DFT results

According to mBEEF, Sr2CaRuO6 (I4/m) has a net moment of 0.20 μB per atom.
At the DFT (r2SCAN) level, NbOIBr2 (C2) (remark: doubtful: it includes the strain energy of another functional's geometry) shows an energy of formation of -1.52 eV per atom.
At the SevenNet-l3i5 (machine-learned potential) level, Y3Al4Ge2 (P-62m) shows an energy of formation of -0.66 eV per atom.
According to DFT-PBEsol, BeZnSe2 (Pna21) (at 3 GPa) has a calculated smallest direct gap of 2.720 eV.
According to DFT-PBEsol, TaCo2P2 (P-3m1) has a density of states within about 0.2 eV of the Fermi level of 0.531 states/eV per atom, a shear modulus (Hill average) of 100.7 GPa, a Young's modulus (Hill average) of 263.8 GPa, an elastic constant C11 of 350.0 GPa, an elastic constant C12 of 168.9 GPa and an elastic constant C13 of 170.8 GPa.
At the DFT-PBEsol level, CaMg2H6 (P4/mmm) shows a volume of 11.6 Å³ per atom.
According to PET-OMAD-S (machine-learned potential), ScRhTe (F-43m) has an energy of formation of -1.09 eV per atom.
According to DFT (LDA), Sc2ZrN3 (Immm) (ε_[010] = -1%, uniaxial) has a calculated band gap of 0.00 eV.
According to r2SCAN+D3(BJ)-ATM, epsilon1-Cu3Ge (Pmmn) (-1.5% uniaxial strain along [001]) has a volume of 12.2 Å³ per atom.
According to rSCAN, TiRu2P2 (I4/mmm) (in the ScRu2P2 lattice) has a density of states within about 0.2 eV of the Fermi level of 0.550 states/eV per atom.
According to DFT-PBEsol, Rb2SCl4IBr (I4mm) has an elastic Debye temperature of 144.8 K.
At the r2SCAN+rVV10 level, In2Ga2AsP2Sb (P2) shows a calculated band gap of 0.25 eV.